{"compound": "glassy Si-B-O-N (cation ratio Si:B = 54:46, N/(N+O) = 0.1)", "method": "r²SCAN+rVV10", "remark": "a learned potential made the glass", "harmonic heat capacity (500 K) [J/(g K)]": 1.07, "harmonic heat capacity (600 K) [J/(g K)]": 1.15}
{"compound": "glassy AlSrZrOx (Al:Sr:Zr = 82:13:5)", "method": "r²SCAN+rVV10", "remark": "a learned potential made the glass", "harmonic heat capacity (500 K) [J/(g K)]": 0.846, "harmonic heat capacity (600 K) [J/(g K)]": 0.887}
{"compound": "glassy Al-Si-O-N (cation ratio Al:Si = 70:30, N/(N+O) = 0.32)", "method": "r²SCAN+rVV10", "remark": "a learned potential made the glass", "harmonic heat capacity (500 K) [J/(g K)]": 0.996, "harmonic heat capacity (600 K) [J/(g K)]": 1.06}
{"compound": "glassy Si0.65P0.15Ca0.1Y0.1Ox", "method": "r²SCAN+rVV10", "remark": "a learned potential made the glass", "harmonic heat capacity (500 K) [J/(g K)]": 0.874, "harmonic heat capacity (600 K) [J/(g K)]": 0.927}
{"compound": "amorphous Ge30Se50Te20", "method": "r²SCAN+rVV10", "remark": "a learned potential made the glass", "harmonic heat capacity (500 K) [J/(g K)]": 0.282, "harmonic heat capacity (600 K) [J/(g K)]": 0.284}
{"compound": "glassy Ge0.3Nb0.26Ta0.24Hf0.2Ox", "method": "r²SCAN+rVV10", "remark": "a learned potential made the glass", "harmonic heat capacity (100 K) [J/(g K)]": 0.157, "harmonic heat capacity (150 K) [J/(g K)]": 0.232, "harmonic heat capacity (200 K) [J/(g K)]": 0.290, "harmonic heat capacity (250 K) [J/(g K)]": 0.334, "harmonic heat capacity (300 K) [J/(g K)]": 0.367, "harmonic heat capacity (400 K) [J/(g K)]": 0.413}
{"compound": "glassy HfTiZrOx (Hf:Ti:Zr = 35:35:30)", "method": "r²SCAN+rVV10", "remark": "a learned potential made the glass", "harmonic heat capacity (500 K) [J/(g K)]": 0.478, "harmonic heat capacity (600 K) [J/(g K)]": 0.495}
{"compound": "glassy SiMgAlOx (Si:Mg:Al = 79:13:8)", "method": "r²SCAN+rVV10", "remark": "a learned potential made the glass", "harmonic heat capacity (100 K) [J/(g K)]": 0.264, "harmonic heat capacity (150 K) [J/(g K)]": 0.422, "harmonic heat capacity (200 K) [J/(g K)]": 0.554, "harmonic heat capacity (250 K) [J/(g K)]": 0.664, "harmonic heat capacity (300 K) [J/(g K)]": 0.755, "harmonic heat capacity (400 K) [J/(g K)]": 0.893}
{"compound": "glassy Hf-doped ZrO2 (20 cation % Hf)", "method": "r²SCAN+rVV10", "remark": "a learned potential made the glass", "harmonic heat capacity (100 K) [J/(g K)]": 0.158, "harmonic heat capacity (150 K) [J/(g K)]": 0.247, "harmonic heat capacity (200 K) [J/(g K)]": 0.316, "harmonic heat capacity (250 K) [J/(g K)]": 0.367, "harmonic heat capacity (300 K) [J/(g K)]": 0.404, "harmonic heat capacity (400 K) [J/(g K)]": 0.450}
{"compound": "glassy Si3C7 (mass density 2.154 g cm⁻³)", "method": "r²SCAN+rVV10", "remark": "a learned potential made the glass", "harmonic heat capacity (500 K) [J/(g K)]": 1.08, "harmonic heat capacity (600 K) [J/(g K)]": 1.17}
{"compound": "melt-quenched amorphous W–Nb–B (50 at.% W, 12 at.% Nb and 38 at.% B)", "method": "r²SCAN", "remark": "a learned potential made the glass", "harmonic heat capacity (500 K) [J/(g K)]": 0.213, "harmonic heat capacity (600 K) [J/(g K)]": 0.219}
{"compound": "glassy La0.6Al0.21Hf0.19Ox", "method": "r²SCAN+rVV10", "remark": "a learned potential made the glass", "harmonic heat capacity (500 K) [J/(g K)]": 0.397, "harmonic heat capacity (600 K) [J/(g K)]": 0.408}
{"compound": "glassy Y0.41Si0.22Lu0.21Hf0.16Ox", "method": "r²SCAN+rVV10", "remark": "a learned potential made the glass", "harmonic heat capacity (500 K) [J/(g K)]": 0.437, "harmonic heat capacity (600 K) [J/(g K)]": 0.453}
{"compound": "amorphous Hf77Si23 oxynitride with 29% N", "method": "r²SCAN+rVV10", "remark": "a learned potential made the glass", "harmonic heat capacity (500 K) [J/(g K)]": 0.347, "harmonic heat capacity (600 K) [J/(g K)]": 0.361}
{"compound": "melt-quenched amorphous Co–Ga–Zr (61 at.% Co, 20 at.% Ga and 19 at.% Zr)", "method": "r²SCAN", "remark": "a learned potential made the glass", "harmonic heat capacity (100 K) [J/(g K)]": 0.231, "harmonic heat capacity (150 K) [J/(g K)]": 0.293, "harmonic heat capacity (200 K) [J/(g K)]": 0.323, "harmonic heat capacity (250 K) [J/(g K)]": 0.338, "harmonic heat capacity (300 K) [J/(g K)]": 0.347, "harmonic heat capacity (400 K) [J/(g K)]": 0.357}
{"compound": "amorphous Ge16As9P7Se68", "method": "r²SCAN+rVV10", "remark": "a learned potential made the glass", "harmonic heat capacity (500 K) [J/(g K)]": 0.328, "harmonic heat capacity (600 K) [J/(g K)]": 0.330}
{"compound": "glassy TiZrTeOx (Ti:Zr:Te = 35:6:59)", "method": "r²SCAN+rVV10", "remark": "a learned potential made the glass", "harmonic heat capacity (100 K) [J/(g K)]": 0.195, "harmonic heat capacity (150 K) [J/(g K)]": 0.284, "harmonic heat capacity (200 K) [J/(g K)]": 0.352, "harmonic heat capacity (250 K) [J/(g K)]": 0.402, "harmonic heat capacity (300 K) [J/(g K)]": 0.440, "harmonic heat capacity (400 K) [J/(g K)]": 0.488}
{"compound": "glassy Si–Se (5 at.% Si and 95 at.% Se)", "method": "r²SCAN+rVV10", "remark": "a learned potential made the glass", "harmonic heat capacity (500 K) [J/(g K)]": 0.320, "harmonic heat capacity (600 K) [J/(g K)]": 0.322}
{"compound": "glassy GePbOx (Ge:Pb = 84:16)", "method": "r²SCAN+rVV10", "remark": "a learned potential made the glass", "harmonic heat capacity (500 K) [J/(g K)]": 0.496, "harmonic heat capacity (600 K) [J/(g K)]": 0.517}
{"compound": "glassy Zr0.6La0.4Ox", "method": "r²SCAN+rVV10", "remark": "a learned potential made the glass", "harmonic heat capacity (100 K) [J/(g K)]": 0.176, "harmonic heat capacity (150 K) [J/(g K)]": 0.262, "harmonic heat capacity (200 K) [J/(g K)]": 0.325, "harmonic heat capacity (250 K) [J/(g K)]": 0.369, "harmonic heat capacity (300 K) [J/(g K)]": 0.400, "harmonic heat capacity (400 K) [J/(g K)]": 0.438}
{"compound": "amorphous Ge16Ag13Te42Se29", "method": "r²SCAN+rVV10", "remark": "a learned potential made the glass", "harmonic heat capacity (100 K) [J/(g K)]": 0.191, "harmonic heat capacity (150 K) [J/(g K)]": 0.216, "harmonic heat capacity (200 K) [J/(g K)]": 0.227, "harmonic heat capacity (250 K) [J/(g K)]": 0.233, "harmonic heat capacity (300 K) [J/(g K)]": 0.236, "harmonic heat capacity (400 K) [J/(g K)]": 0.240}
{"compound": "glassy Si–As–Te (15 at.% Si, 21 at.% As and 64 at.% Te)", "method": "r²SCAN+rVV10", "remark": "a learned potential made the glass", "harmonic heat capacity (500 K) [J/(g K)]": 0.241, "harmonic heat capacity (600 K) [J/(g K)]": 0.242}
{"compound": "glassy Hf-Lu-O-N (cation ratio Hf:Lu = 70:30, N/(N+O) = 0.5)", "method": "r²SCAN+rVV10", "remark": "a learned potential made the glass", "harmonic heat capacity (100 K) [J/(g K)]": 0.111, "harmonic heat capacity (150 K) [J/(g K)]": 0.157, "harmonic heat capacity (200 K) [J/(g K)]": 0.193, "harmonic heat capacity (250 K) [J/(g K)]": 0.220, "harmonic heat capacity (300 K) [J/(g K)]": 0.239, "harmonic heat capacity (400 K) [J/(g K)]": 0.264}
{"compound": "melt-quenched amorphous Fe–B–C (79 at.% Fe, 15 at.% B and 6 at.% C)", "method": "r²SCAN", "remark": "a learned potential made the glass", "harmonic heat capacity (500 K) [J/(g K)]": 0.506, "harmonic heat capacity (600 K) [J/(g K)]": 0.515}
{"compound": "glassy silicon-nitrogen (45 at.% Si and 55 at.% N, mass density 2.805 g cm⁻³)", "method": "r²SCAN+rVV10", "remark": "a learned potential made the glass", "harmonic heat capacity (500 K) [J/(g K)]": 0.968, "harmonic heat capacity (600 K) [J/(g K)]": 1.03}
{"compound": "glassy Hf0.56Si0.29Sc0.15Ox", "method": "r²SCAN+rVV10", "remark": "a learned potential made the glass", "harmonic heat capacity (500 K) [J/(g K)]": 0.430, "harmonic heat capacity (600 K) [J/(g K)]": 0.449}
{"compound": "amorphous Si64Mg27Ca9 oxynitride with 23% N", "method": "r²SCAN+rVV10", "remark": "a learned potential made the glass", "harmonic heat capacity (100 K) [J/(g K)]": 0.254, "harmonic heat capacity (150 K) [J/(g K)]": 0.418, "harmonic heat capacity (200 K) [J/(g K)]": 0.555, "harmonic heat capacity (250 K) [J/(g K)]": 0.667, "harmonic heat capacity (300 K) [J/(g K)]": 0.759, "harmonic heat capacity (400 K) [J/(g K)]": 0.892}
{"compound": "amorphous Zn80Al20 oxide", "method": "r²SCAN+rVV10", "remark": "a learned potential made the glass", "harmonic heat capacity (500 K) [J/(g K)]": 0.625, "harmonic heat capacity (600 K) [J/(g K)]": 0.645}
{"compound": "amorphous Hf47Si31Zr22 oxide", "method": "r²SCAN+rVV10", "remark": "a learned potential made the glass", "harmonic heat capacity (500 K) [J/(g K)]": 0.444, "harmonic heat capacity (600 K) [J/(g K)]": 0.463}
{"compound": "glassy Ag–Ge–Te–Se (7 at.% Ag, 26 at.% Ge, 43 at.% Te and 24 at.% Se)", "method": "r²SCAN+rVV10", "remark": "a learned potential made the glass", "harmonic heat capacity (500 K) [J/(g K)]": 0.246, "harmonic heat capacity (600 K) [J/(g K)]": 0.247}
{"compound": "glassy Hf-Sc-O-N (cation ratio Hf:Sc = 69:31, N/(N+O) = 0.23)", "method": "r²SCAN+rVV10", "remark": "a learned potential made the glass", "harmonic heat capacity (100 K) [J/(g K)]": 0.127, "harmonic heat capacity (150 K) [J/(g K)]": 0.191, "harmonic heat capacity (200 K) [J/(g K)]": 0.242, "harmonic heat capacity (250 K) [J/(g K)]": 0.281, "harmonic heat capacity (300 K) [J/(g K)]": 0.308, "harmonic heat capacity (400 K) [J/(g K)]": 0.344}
{"compound": "glassy Hf0.5Si0.45Ta0.05Ox", "method": "r²SCAN+rVV10", "remark": "a learned potential made the glass", "harmonic heat capacity (100 K) [J/(g K)]": 0.145, "harmonic heat capacity (150 K) [J/(g K)]": 0.217, "harmonic heat capacity (200 K) [J/(g K)]": 0.275, "harmonic heat capacity (250 K) [J/(g K)]": 0.322, "harmonic heat capacity (300 K) [J/(g K)]": 0.358, "harmonic heat capacity (400 K) [J/(g K)]": 0.410}